Simulation summary

With r²SCAN, we obtain for a random alloy of In2Si0.5Ge1.5O7 (space group C2/m) a ΔEf of -2.00 eV per atom.